DFT results

a free-standing (001) film of 6 cation layers cut from monoclinic (P21/c) Hf0.5Zr0.5O2, Hf and Zr in alternate planes, with 1 × (O replaced by 2 F) on each face per 27 Å² cell by HSE06 on r2SCAN+rVV10 geometries (remark: not checked against measurements; the k-mesh can miss a band edge) → depth of the bulk conduction band minimum below the higher of the two surface vacuum levels 3.05 eV, χ (bulk CBM, lower-E_vac side) 2.98 eV
a free-standing (100) film of 6 cation layers cut from polar orthorhombic (Pca21) HfO2, polar axis c, with 1 H2O taken up on each face per 25 Å² cell by HSE06 on r2SCAN+rVV10 geometries (remark: not checked against measurements; sensitive to the arrangement of H; the k-mesh can miss a band edge) → average bulk-based EA of the two surfaces 1.83 eV
a free-standing (100) film of 6 cation layers cut from non-polar orthorhombic (Pbcn) ZrO2, indexed on a 5.0 × 5.6 × 5.2 Å cell, with 1 H2O taken up on each face per 29 Å² cell by HSE06 on r2SCAN+rVV10 geometries (remark: not checked against measurements; the Pbcn crystal isn't quite a minimum; sensitive to the arrangement of H; the k-mesh can miss a band edge) → average bulk-based EA of the two surfaces 1.81 eV
free-standing (001)-cut slab of Pbca TiO₂ (brookite) containing 6 layers of metal atoms, 7 adsorbed H₂O per face per 50 Å² surface unit cell, indices based on a 9.2 × 5.4 × 5.1 Å unit cell by one-shot HSE06 on r2SCAN+rVV10 orbitals and geometries (remark: not checked against measurements; some molecules are loosely bound and turn easily; sensitive to the arrangement of H; one-shot gaps come out too wide in this compound; the k-mesh can miss a band edge) → EA (average of both surfaces) 3.27 eV, calculated bandgap energy (counting any surface states) 4.33 eV